formula; case; method; remark; electrostatic potential discontinuity Δφ(s = 0.31 Å), upper vacuum minus lower [V]; electrostatic potential discontinuity Δφ(s = 0.6 Å), upper vacuum minus lower [V]; electrostatic potential discontinuity Δφ(s = 0.91 Å), upper vacuum minus lower [V]; electrostatic potential discontinuity Δφ(s = 1.2 Å), upper vacuum minus lower [V]; electrostatic potential discontinuity Δφ(s = 1.52 Å), upper vacuum minus lower [V]; electrostatic potential discontinuity Δφ(s = 1.81 Å), upper vacuum minus lower [V]
an α-In2Se3-type monolayer of Ga2S3; at +1% biaxial strain, uniform polarization reversal at fixed lattice, starting with the fourfold metal below and sixfold above, s is the path length over all atoms; r2SCAN+rVV10; not checked against measurements; -1.52; -1.39; -1.12; -0.87; -0.54; -0.26